DFT results

Zr4InC2S (P-6m2), (11-20) surface, 8.4 Å film by DFT-PBEsol → density of electronic states g(E) within roughly 0.2 eV on either side of the Fermi level 0.594 states/eV per atom
Pt<sub>2</sub>CuIn<sub>4</sub> (R-3m), (11-20) surface plane, d<sub>slab</sub> = 10.7 Å by DFT-r2SCAN → density of electronic states g(E) within roughly 0.2 eV on either side of the Fermi level 0.440 states/eV per atom
Sc<sub>6</sub>IrCo<sub>5</sub> (Cmmm), (010) surface plane, d<sub>slab</sub> = 6.6 Å by DFT-r2SCAN → density of electronic states g(E) within roughly 0.2 eV on either side of the Fermi level 0.716 states/eV per atom, spin polarisation in the vicinity of the Fermi level -31.44 %, largest single-site spin moment (m<sub>max</sub>) 1.473 μB
CoNiCuAl<sub>2</sub> (P3m1), (11-20) surface plane, d<sub>slab</sub> = 5.9 Å by mBEEF → density of electronic states g(E) within roughly 0.2 eV on either side of the Fermi level 0.688 states/eV per atom
HfPd4In3 (I4/mmm), (100) surface, 6.9 Å film by DFT-r2SCAN → density of electronic states g(E) within roughly 0.2 eV on either side of the Fermi level 0.420 states/eV per atom
AgInBi (F-43m), (110) surface plane, d<sub>slab</sub> = 12.0 Å by DFT (LDA) (remark: doubtful) → density of electronic states g(E) within roughly 0.2 eV on either side of the Fermi level 0.583 states/eV per atom
SmZn<sub>2</sub>Al<sub>2</sub> (I4/mmm), (100) surface plane, d<sub>slab</sub> = 8.3 Å by DFT-PBEsol (remark: not the ground state) → density of electronic states g(E) within roughly 0.2 eV on either side of the Fermi level 2.429 states/eV per atom, spin polarisation in the vicinity of the Fermi level 78.75 %, largest single-site spin moment (m<sub>max</sub>) 5.700 μB
La3RhPt2Sn3 (P-62m), (10-10) surface, 19.7 Å film by MS-PBEl → density of electronic states g(E) within roughly 0.2 eV on either side of the Fermi level 0.424 states/eV per atom
Fe<sub>2</sub>Pt<sub>3</sub> (Fdd2), (100) surface plane, d<sub>slab</sub> = 4.6 Å by HSEsol → density of electronic states g(E) within roughly 0.2 eV on either side of the Fermi level 0.385 states/eV per atom, spin polarisation in the vicinity of the Fermi level -16.65 %, largest single-site spin moment (m<sub>max</sub>) 3.653 μB
Hf2AlB6 (P6/mmm), (10-10) surface, 18.5 Å film by DFT-PBEsol → density of electronic states g(E) within roughly 0.2 eV on either side of the Fermi level 0.246 states/eV per atom
Pt<sub>2</sub>Ni<sub>3</sub> (I4/mmm), (110) surface plane, d<sub>slab</sub> = 5.7 Å by HSEsol (remark: doubtful: the cells may be in different spin or electronic states, so their differences needn't come from the stated change) → density of electronic states g(E) within roughly 0.2 eV on either side of the Fermi level 0.299 states/eV per atom, spin polarisation in the vicinity of the Fermi level -25.72 %, largest single-site spin moment (m<sub>max</sub>) 1.295 μB
Ba2Ag (I4/mmm), (101) surface, 11.7 Å film by HSEsol+SOC → density of electronic states g(E) within roughly 0.2 eV on either side of the Fermi level 0.966 states/eV per atom
Au2Cu8Ge, (100) film, about 13 Å thick (on the ordered crystal's own axes), with Hg for the outermost Au by v2-sregTM → density of electronic states g(E) within roughly 0.2 eV on either side of the Fermi level 0.371 states/eV per atom
HfTa2MoC3 (R3m), (11-20) surface, 4.7 Å film by DFT-PBEsol → density of electronic states g(E) within roughly 0.2 eV on either side of the Fermi level 0.691 states/eV per atom
Ba<sub>3</sub>Au, slab model of the (11-20) surface, ~14 Å thick by DFT-r2SCAN → density of electronic states g(E) within roughly 0.2 eV on either side of the Fermi level 1.293 states/eV per atom
ScHfP2 (R-3m), (10-10) surface, 6.4 Å film by DFT-PBEsol → density of electronic states g(E) within roughly 0.2 eV on either side of the Fermi level 0.703 states/eV per atom
CoNi4 (I4/m), (001) surface, 3.5 Å film by DFT-PBEsol → density of electronic states g(E) within roughly 0.2 eV on either side of the Fermi level 1.553 states/eV per atom, spin polarisation in the vicinity of the Fermi level -71.10 %, largest single-site spin moment (m<sub>max</sub>) 1.923 μB
La<sub>2</sub>AlSi (Pmc2<sub>1</sub>), (010) surface plane, d<sub>slab</sub> = 12.1 Å by r2SCAN+rVV10+SOC → density of electronic states g(E) within roughly 0.2 eV on either side of the Fermi level 1.014 states/eV per atom
ScPt<sub>2</sub>In (P4/mmm) by SCAN+rVV10 → density of electronic states g(E) within roughly 0.2 eV on either side of the Fermi level 0.394 states/eV per atom, average band velocity magnitude at E<sub>F</sub> 6.323 10⁵ m/s
La6RuSn2 (P-62m) by vdW-DF2 → density of electronic states g(E) within roughly 0.2 eV on either side of the Fermi level 1.277 states/eV per atom
MnAl (P4/mmm) by DFT-r2SCAN → density of electronic states g(E) within roughly 0.2 eV on either side of the Fermi level 0.477 states/eV per atom, average band velocity magnitude at E<sub>F</sub> 5.040 10⁵ m/s, spin polarisation in the vicinity of the Fermi level -45.39 %, largest single-site spin moment (m<sub>max</sub>) 2.633 μB [measured: MnAl (τ, P4/mmm): ordered moment 1.94 μB (for Mn)]
Ta4GeSi, (101) film, about 8 Å thick by DFT-r2SCAN → density of electronic states g(E) within roughly 0.2 eV on either side of the Fermi level 0.730 states/eV per atom
VRh<sub>2</sub>Pt (Ama2), (100) surface plane, d<sub>slab</sub> = 4.3 Å by DFT-HSE06 → density of electronic states g(E) within roughly 0.2 eV on either side of the Fermi level 0.865 states/eV per atom
Hf<sub>3</sub>Zr<sub>2</sub>S<sub>6</sub>Te<sub>4</sub> (Cm), atomically thin sheet, 1-layer-thick film by rVV10 (remark: doubtful: the k-mesh, or the interpolation on it, may be too coarse) → density of electronic states g(E) within roughly 0.2 eV on either side of the Fermi level 0.139 states/eV per atom